Computed values

| formula | space group | case | method | remark | result |
|---|---|---|---|---|---|
| Sc2Mg3Ge | Pm, #6 | constrained to the Sc2Pb3Ge lattice | r2SCAN meta-GGA | - | average nearest-neighbor distance ⟨d_NN⟩ 2.934 Å; ⟨d_NN⟩ (Mg site, 12-fold coordination) 3.291 Å |
| Hf3FeCo2 | P-3m1, #164 | sheared by +2.25% between the [11-20] and [1-100] axes | DFT (PBEsol) | - | average nearest-neighbor distance ⟨d_NN⟩ 2.664 Å; shortest Hf–X distance (X in the first shell) 2.660 Å; longest center-to-vertex distance in the Hf coordination polyhedron 2.718 Å |
| mawsonite (Cu6Fe2SnS8) | - | +3% biaxial strain in (001), no Poisson relaxation | r2SCAN meta-GGA | not the ground state | average nearest-neighbor distance ⟨d_NN⟩ 2.335 Å; shortest Fe–X distance (X in the first shell) 2.338 Å; longest center-to-vertex distance in the Fe coordination polyhedron 2.343 Å |
| GaAl2B2As5 | R3m, #160 | constrained to the InAl2B2As5 lattice | r2SCAN meta-GGA | - | average nearest-neighbor distance ⟨d_NN⟩ 2.270 Å; ⟨d_NN⟩ (Ga site, 4-fold coordination) 2.433 Å |
| Ta2MoO8 | Cmm2 | +2.25% shear strain between [010] and [001] | r2SCAN meta-GGA | doubtful: the cells may differ in a second way, such as a distortion that only some of them made, so their differences needn't come from the stated change | average nearest-neighbor distance ⟨d_NN⟩ 1.870 Å |
| In2Al4N3As3 | P3m1 | +1.5% shear strain between [0001] and [1-100] | r2SCAN meta-GGA | - | average nearest-neighbor distance ⟨d_NN⟩ 2.135 Å; shortest In–X distance (X in the first shell) 2.176 Å; longest center-to-vertex distance in the In coordination polyhedron 2.207 Å |
| ordered K0.5Li0.5NbS3 | R3, #146 | +3% biaxial strain in (10-10), no Poisson relaxation | r2SCAN meta-GGA | - | average nearest-neighbor distance ⟨d_NN⟩ 2.458 Å; shortest K–X distance (X in the first shell) 3.323 Å; longest center-to-vertex distance in the K coordination polyhedron 3.381 Å |
| ordered Sb2AsTe0.5S1.5 | Cm, #8 | ε = +1.6% along [010], all other strain components zero | HSE06+D3 | - | average nearest-neighbor distance ⟨d_NN⟩ 2.501 Å; shortest Sb–X distance (X in the first shell) 2.412 Å; longest center-to-vertex distance in the Sb coordination polyhedron 2.823 Å |
| GaB2N3 | P-6m2 | on the lattice of AlB2N3 | r²SCAN+rVV10 | - | average nearest-neighbor distance ⟨d_NN⟩ 1.622 Å; ⟨d_NN⟩ (Ga site, 3-fold coordination) 1.732 Å |
| La2Pd3CuIn4 | P-4m2, #115 | constrained to the La2Pd3CuAl4 lattice | r2SCAN meta-GGA | - | average nearest-neighbor distance ⟨d_NN⟩ 2.659 Å; mean distance between the In site and its first-shell neighbors 2.539 Å |
| Ta3Sn | Pm-3n, #223 | +2% biaxial strain in (110), no Poisson relaxation | r2SCAN meta-GGA | - | average nearest-neighbor distance ⟨d_NN⟩ 2.755 Å; shortest Sn–X distance (X in the first shell) 2.993 Å; longest center-to-vertex distance in the Sn coordination polyhedron 3.012 Å |
| NbMo | Pm-3m, #221 | ε = -3% along [110], all other strain components zero | DFT (PBEsol) | - | average nearest-neighbor distance ⟨d_NN⟩ 2.709 Å; shortest Nb–X distance (X in the first shell) 2.709 Å; longest center-to-vertex distance in the Nb coordination polyhedron 2.764 Å |